Simulation summary

- H3PO4 cleavage of the Si-O bond in Si(CH2CH2CF3)(OH)2-OSiH3, a cluster model of a low-k film or silane monolayer, in aqueous solution, 3 added explicit waters, c(etchant) = 1 mol/L, along the associative path: r²SCAN-D4/SMD//B3LYP-D4 (remark: this method missed its lab check; in ωB97M-V/SMD it lies below a neighboring minimum, so is no barrier from that side) ΔG of TS2 vs. separated reactants (Si–O cleavage, 25 °C) 67.2 kJ/mol
- SiMe2(NMe2)2 adsorbed on bare hexagonal La2O3(0001), associative (non-dissociative) adsorption at 0.83 nm⁻²: rev-vdW-DF2//r²SCAN+rVV10 (remark: not checked against measurements) Ead (negative values indicate attraction to the surface) -0.79 eV
- monoclinic HfO2 (P2_1/c, No. 14), W-Sn pair (W_{Hf}–Sn_{Hf}), charge 0, spin 1, about C1 symmetry, nucleus: O with 1 W at 2.13 Å and 3 Hf at 2.14 to 2.26 Å, 2.13 Å from the atom with the most spin: PBEsol on HSE06 geometries isotropic hyperfine parameter a for ¹⁷O 0.16 MHz, uniaxial hyperfine constant b of the oxygen-17 nucleus (A∥ = a + 2b) -2.74 MHz, ¹⁷O quadrupolar coupling constant CQ -2.04 MHz, net spin within the atom's Voronoi cell 0.067 electrons
- Ge vacancy near the pseudomorphic Si0.5Ge0.5/Si(001) interface, d = 2.1 Å from interface 1 into Si0.5Ge0.5, NN: 4 Si: HSE06 (remark: one site in one model) net spin magnetic moment in charge state 0 0.00 μ_B, shortest distance between Si atoms on opposite sides of the vacancy, charge state 0 2.85 Å
- the aqueous cleavage of the Si-H bond of Si-H on the dimer of a nine-atom cage cut from Si(100) and capped with H (a cluster model of silicon) by water (helped by NH3), 3 further explicit waters, etchant at 1 mol/L, an alternative to the lowest path found, associative path: ωB97M-V/SMD//B3LYP-D4 (remark: this method missed its lab check) Gibbs free energy of activation ΔG‡ at 25 °C for the greatest climb from the reactants or any previously reached minimum 111.4 kJ/mol
- amorphous mixed oxide of indium, gallium and zinc in the atomic proportions 5:1:3, O atom (bonded to 2 In, 1 Ga and 1 Zn; to 1 In, 1 Ga and 1 Zn without the defect; 3.60 Å from the defect) at an O vacancy holding one H (charge -1; as H on metal; the missing O was bonded to 2 In and 2 Zn; nearest metals Zn at 1.7 Å, Zn at 2.0 Å, In at 2.3 Å, In at 2.4 Å and Ga at 3.5 Å): r2SCAN (remark: not checked against measurements; a learned potential made the glass; it may ionize in a larger cell; metals trap two of the electrons, and in HSE06 such forms are almost never as stable as charge +1; without the cell's charged background, about 0.2 eV higher per unit of positive charge; with the core hole its sign may differ) initial-state contribution to the O 1s binding energy shift from the average over O atoms in the defect-free film 0.32 eV, initial-state O 1s core-level binding energy shift relative to the same atom in the defect-free structure -0.16 eV
- 2H-AlN, H-Hf pair (H_{i}–Hf_{Al}), charge -1, spin 1/2, about C1 symmetry, nucleus: Al with 4 N at 1.88 to 1.90 Å, 3.2 Å from the atom with the most spin: r²SCAN on HSE06 geometries (remark: the sign means little, as η is near 1) ²⁷Al nuclear quadrupole coupling constant (NQCC) 1.88 MHz
- Si-O bond-breaking step in the wet etch of Si(CH3)2(OH)-OSi(OH)3 (low-k organosilicate glass cluster model) by aqueous HF with H3PO4, associative reaction path, 1 M etchant as a preformed complex, 3 added explicit waters: B3LYP-D4/C-PCM (remark: this method missed its lab check) ΔG(lower → upper point) at T = 25 °C using the barrier-determining pair from ωB97M-V 65.9 kJ/mol
- bare InAs(110) surface, Cl atom (in Cl3Hf; bonded to Hf; Cl-Hf 2.29 Å) of the adsorbed product of the step HfCl4 → HfCl3* + Cl*, surface coverage 0.64 nm⁻²: r²SCAN ΔSCF on r²SCAN+rVV10 geometries (remark: its lab check passed, but had no case like this; the product may have lower forms) binding energy Eb of the chlorine 2p3/2 level with respect to the vacuum level of the surface without adsorbates (calibrated to one measured line) 204.54 eV
- amorphous gallium zinc oxide with an atomic Ga:Zn ratio of 1:5, Zn atom (bonded to 4 O; 3.46 Å from the defect) at interstitial H (charge -1; as H on metal; nearest metals Zn at 1.6 Å, Zn at 1.8 Å, Zn at 3.0 Å, Zn at 3.0 Å and Zn at 3.2 Å): r2SCAN (remark: not checked against measurements; a learned potential made the glass; usually not the lowest form at this charge; without the cell's charged background, about 0.2 eV higher per unit of positive charge; with the core hole its sign may differ) initial-state contribution to the Zn 1s binding energy shift from the average over Zn atoms in the defect-free film -0.09 eV, initial-state Zn 1s core-level binding energy shift relative to the same atom in the defect-free structure 0.00 eV
- alpha-quartz SiO2 (P3_221, No. 154), N-Al pair (N_{O}–Al_{Si}), minimum-energy configuration at every charge state: HSE06 (remark: its two charges lie on unlike sites or axes; not checked against measurements) (+/0) defect level above the top of the valence band 1.37 eV
- 3C-SiC (F-43m, No. 216), O on the C site (O_{C}), spin state with total moment 0 μB for defect charge +2 and 1 μB for defect charge +1: r2SCAN configuration coordinate displacement ΔQ for the +2/+1 transition 0.20 amu^½ Å, max. atomic displacement, +2/+1 0.01 Å